compound & case & method & remark & result \\
\hline
Ir(111) whose terrace holds 8.8 O atoms per nm² & etch step *IrO + *O → IrO2(g) (the Ir is an adatom, and takes O from the terrace), cell area 1.02 nm² & r2SCAN+rVV10 & not checked against measurements; the open-shell product is less sure & ΔE to the separated products 2.60 eV \\
β-ZrF$_{4}$ (-111) surface & ligand transfer F* + Sn(acac)2 → acac* + SnF(acac), which hands acac to a top Zr atom (originally bonded to 6 F), cell area 1.80 nm² & r2SCAN+rVV10 & not checked against measurements & energy of the separated products relative to the separated reactants -0.63 eV; reaction energy from the separated reactants to the adsorbed products, before desorption -1.98 eV; energy to desorb the gaseous product 1.35 eV \\
splitting of chemisorbed CH$_{3}$CCH into adsorbed CH$_{3}$CC and a hydrogen adatom on Si-terminated MoSi$_{2}$(112) with the tetragonal structure & - & r2SCAN+rVV10//rev-vdW-DF2 & not checked against measurements; the surface itself rearranges & reaction energy for separately adsorbed reactants and products -0.35 eV \\
the reaction Si(CH3)2(OC(CH3)(CHC(CH3)(O)))* → acac* + Si(CH3)2* on Ru(0001) & acac: acetylacetonate & optB88-vdW//rev-vdW-DF2 & not checked against measurements & reaction energy for separately adsorbed reactants and products 0.11 eV \\
the reaction Ti(CH3)2Cp2* → Ti(CH3)Cp2* + CH3* on Al-terminated Al3Ti(110) & - & RPBE//rev-vdW-DF2 & this method puts whole depositions too far uphill & reaction energy for separately adsorbed reactants and products 0.06 eV \\
pristine W(110) & reaction Hf(OiPr)4 → Hf(OiPr)3* + OiPr* (Hf(OiPr)4 = tetraisopropoxohafnium) at a full inhibitor layer of (dimethylamino)trimethylsilane (bound by SiMe3(NMe2) → SiC5H14N* + ½ H2; 2.0 per nm²), supercell area of 1.48 nm² & r2SCAN+rVV10 & not checked against measurements; a product has no bond to the surface, and might desorb; the inhibitors move aside, over an unknown barrier & reaction energy from the separated reactants to the adsorbed products 1.12 eV \\
OH-terminated amorphous HfO$_{2}$ (6.7 OH nm⁻²) & reaction O-H* + MoCl5 → O-MoCl4* + HCl at a full inhibitor layer of butylphosphonic acid (bound by BuPO3H2 + OH* → PC4H10O3* + H2O; 3.3 per nm²), less one molecule per cell,, supercell area of 1.19 nm² & rev-vdW-DF2//r2SCAN+rVV10 & not checked against measurements; a product has no bond to the surface, and might desorb; one patch of a glass that a learned potential made; the separated products may be too high & reaction energy to the fully separated products, referenced to the separated reactants -0.77 eV \\
TiO$_{2}$ (amorphous) & reaction Ti-O + NH3 → Ti-NH2 + H-O of one molecule with one Ti-O bond, mean of representative bonds, n = 3 & PBE0-D3(BJ) on r2SCAN+rVV10 geometries & the same calculation in r2SCAN+rVV10 missed its lab check on reaction energies; a learned potential made the glass; the search is unsure in glasses with a metal; at some sites the attacked bond doesn't fully break & reaction energy relative to the gas-phase molecule and the pristine glass (negative = exothermic) 1.25 eV \\
elementary step CF$_{3}$CO* → CF$_{3}$* + CO* on Rh(111) at an N precoverage of 4.0 nm⁻² & A = 1.01 nm² & RPBE//rev-vdW-DF2 & not checked against measurements & reaction energy for separately adsorbed reactants and products -0.89 eV \\
CH$_{3}$N(CH$_{3}$)CH$_{2}$CHCH$_{2}$* → N(CH$_{3}$)$_{2}$* + CH$_{2}$CHCH$_{2}$* on Al-terminated θ-CuAl$_{2}$(001) & - & r2SCAN+rVV10//rev-vdW-DF2 & not checked against measurements & reaction energy for separately adsorbed reactants and products -0.77 eV \\
dissociation of adsorbed NO into adsorbed N and O on Al/Ir-terminated IrAl(110) & - & rev-vdW-DF2 & not checked against measurements & reaction energy for separately adsorbed reactants and products -1.67 eV \\
amorphous Si$_{3}$N$_{4}$ surface with 4.3 NH$_{2}$ nm⁻² and 4.3 NH nm⁻² & reaction N-H* + Ru(EtCp)2 → N-Ru(EtCp)* + EtCpH (Ru(EtCp)2 = bis(ethylcyclopentadienyl)ruthenium) at a full inhibitor layer of dichlorodimethylsilane (bound by SiMe2Cl2 + H* → SiC2H6Cl* + HCl; 2.6 per nm²), supercell area of 1.16 nm² & rev-vdW-DF2//r2SCAN+rVV10 & not checked against measurements; its edge-sharing tetrahedra may be unusually reactive; one patch of a glass that a learned potential made; the separated products may be too high; the slab has a lower form & reaction energy to the fully separated products, referenced to the separated reactants 2.22 eV \\